r2SCAN+rVV10//rev-vdW-DF2 gives the (111) surface of RuSi (ruthenium monosilicide) (Pm-3m, No. 221) (outer planes as cut: Si/Ru/Si/Ru at depths of 0.0/0.8/1.7/2.5 Å) (remark: not checked against measurements) a work function Φ of 5.12 eV.